Computed values

* monoclinic MnFe3F12 (C2/c, no. 15): r2SCAN+U bulk elastic modulus 28 GPa
* MgMnFeS3 (P3m1): r2SCAN+rVV10 max. atomic moment 4.29 μB, saturation magnetic polarisation Js 0.00 T
* PtRh2Se5 (P21/c): r2SCAN+rVV10 theoretical density 8.67 g/cc, energy relative to the most stable decomposition products 106 meV/atom, cohesive energy (E_coh) 4.30 eV per atom, total density of states (TDOS) at EF 0.34 per eV per atom
* orthorhombic BaCuFeO3 (Cmce, no. 64): r2SCAN+U cell volume per atom 16.7 Å3/atom
* (221) tetragonal TcMn2Os surface (P4/mmm, no. 123): r2SCAN meta-GGA work function 4.22 eV
* TiCO3 (Cmmm): r2SCAN+U+rVV10 theoretical density 3.24 g/cc, energy relative to the most stable decomposition products 272 meV/atom, total density of states (TDOS) at EF 0.16 per eV per atom
* WMo2MnC2 (Pc): r2SCAN meta-GGA formation enthalpy -0.07 eV per atom
* hexagonal Mn3N (P6322, no. 182): the RPA on formation and cohesion (on r2SCAN's orbitals) E_coh (RPA) 3.27 eV per atom